Simulation summary

At the M06 level, BaPo (space group Fm-3m) shows a calculated widest DOS gap near the Fermi level E$_{F}$ of 2.388 eV and a calculated HOMO-LUMO gap of 2.388 eV.